Simulation summary

Q: What does r²SCAN+U+rVV10 shifted to the HSE06 gap give for Cr3H9S2O15 in P1, triclinic?
A: The refractive index at 589 nm at 26° to the c axis is 1.73, the refractive index at 589 nm nearly normal to the ac plane is 1.75 and the index of refraction at 589 nm along a principal axis tilted 53° from a is 1.76.

Task: estimate the r²SCAN+U result for BiCrO3 in R3c.
Answer: Bi 6s PDOS per atom integrated over occupied states 1.8, occupied Bi 6s band centre relative to the VBM -8.83 eV, Bi 6p PDOS per atom integrated over occupied states 1.3, occupied Bi 6p band centre relative to the VBM -4.23 eV, Cr 3d PDOS per atom integrated over occupied states 4.1 and occupied Cr 3d band centre relative to the VBM -2.36 eV